Q: What does transition-state theory on HSE06-D3(BJ)//r²SCAN+rVV10 give for the reaction Ru(tmm)(CO)3 → Ru(tmm)(CO)2* + CO (Ru(tmm)(CO)3 = tricarbonyl(trimethylenemethane)ruthenium) on monoclinic HfO₂(001) (aminated, bridging NH₂: 3.8 nm⁻², bridging OH: 3.8 nm⁻²) (1.06 nm² supercell, gas pressure 10 Pa) (remark: r2SCAN+rVV10 missed its lab check on sticking probabilities; a lower path may exist; a lower, reacted state exists; the slab has a lower form)?
A: The log10 of the net rate per site in s⁻¹, ignoring competing reactions (150 °C) is -11.4, the log10 of the net rate per site in s⁻¹, ignoring competing reactions (250 °C) is -9.2, the log10 of the net rate per site in s⁻¹, ignoring competing reactions (350 °C) is -7.6 and the log10 of the net rate per site in s⁻¹, ignoring competing reactions (450 °C) is -6.5.

Task: estimate the transition-state theory on r²SCAN+rVV10 result for the reaction Ru(tmm)(CO)3 → C7H5O3Ru* + H* (by C-H scission, on the surface's metal atoms; Ru(tmm)(CO)3 = tricarbonyl(trimethylenemethane)ruthenium) on Cu(100), with half a layer of Cl in fourfold hollows (c(2×2)) (1.01 nm² cell, gas at 10 Pa) (remark: this method missed its lab check on sticking probabilities; a higher saddle may lie on the way; assumes that the H is carried off; with estimated vibrations).
Answer: log10 of the net rate per site in s⁻¹, ignoring competing reactions (150 °C) -28.1, log10 of the net rate per site in s⁻¹, ignoring competing reactions (250 °C) -22.9, log10 of the net rate per site in s⁻¹, ignoring competing reactions (350 °C) -19.3 and log10 of the net rate per site in s⁻¹, ignoring competing reactions (450 °C) -16.7

Q: What does transition-state theory on optB88-vdW//r²SCAN+rVV10 give for the reaction MoCl5 → MoCl4* + Cl* at a full inhibitor layer of (3-aminopropyl)triethoxysilane (bound by APTES → SiC7H18NO2* + C2H5O*; 1.3 per nm²), less one molecule per cell, on clean W(110) surface (1.48 nm² supercell, gas pressure 10 Pa) (remark: not checked against measurements; its electronic state is in doubt; other bonds change too; the product can fall back, so it assumes a further step that takes 1 s; with estimated vibrations)?
A: The log10 of the net rate per site in s⁻¹, ignoring competing reactions (250 °C) is 3.3, the log10 of the net rate per site in s⁻¹, ignoring competing reactions (400 °C) is 2.8 and the log10 of the net rate per site in s⁻¹, ignoring competing reactions (550 °C) is 2.5.

Task: estimate the transition-state theory on rev-vdW-DF2//r²SCAN+rVV10 result for the reaction RuO4 → RuO3* + O* at a full inhibitor layer of 1-hexyne (bound by BuCCH → C6H9* + ½ H2; 5.6 per nm²), less one molecule per cell, on clean TiN(100) surface (1.78 nm² supercell, gas pressure 10 Pa) (remark: not checked against measurements; a surface atom is drawn up, over an unknown barrier; from a constrained structure, not a true saddle; its electronic state is in doubt; other bonds change too; the adsorbed precursor is ionized, so this holds only at about one per cell; the inhibitors move aside, over an unknown barrier; the top may be a constrained point on the way into the layer; the top of the way in, as none of the reaction's own was located; with estimated vibrations).
Answer: log10 of the net rate per site in s⁻¹, ignoring competing reactions (150 °C) 4.1, log10 of the net rate per site in s⁻¹, ignoring competing reactions (250 °C) 3.7 and log10 of the net rate per site in s⁻¹, ignoring competing reactions (350 °C) 3.3

Q: What does transition-state theory on HSE06-D3(BJ)//r²SCAN+rVV10 give for the reaction Mo(CO)6 → Mo(CO)5* + CO on α-cristobalite SiO₂(101) surface with a single-silanol density of 4.9 nm⁻² (1.63 nm² supercell, gas pressure 10 Pa) (remark: r2SCAN+rVV10 missed its lab check on sticking probabilities)?
A: The log10 of the net rate per site in s⁻¹, ignoring competing reactions (150 °C) is -9.3, the log10 of the net rate per site in s⁻¹, ignoring competing reactions (250 °C) is -7.5, the log10 of the net rate per site in s⁻¹, ignoring competing reactions (350 °C) is -6.2 and the log10 of the net rate per site in s⁻¹, ignoring competing reactions (450 °C) is -5.3.

Task: estimate the transition-state theory on r²SCAN+rVV10 result for the reaction [C4H9S]* + HfCp2Me2 → Me* + [C4H9S]Hf(C5H5)2Me (HfCp2Me2 = bis(cyclopentadienyl)dimethylhafnium) at a full inhibitor layer of butanethiol (bound by BuSH → C4H9S* + ½ H2; 5.7 per nm²), less one molecule per cell, on bare Ru(0001) (1.57 nm² cell, gas at 10 Pa) (remark: not checked against measurements; a higher saddle may lie on the way; from a constrained structure, not a true saddle; the separated products may be too high; with estimated vibrations).
Answer: log10 of the net rate per site in s⁻¹, ignoring competing reactions (150 °C) -28.8, log10 of the net rate per site in s⁻¹, ignoring competing reactions (250 °C) -24.0 and log10 of the net rate per site in s⁻¹, ignoring competing reactions (350 °C) -20.6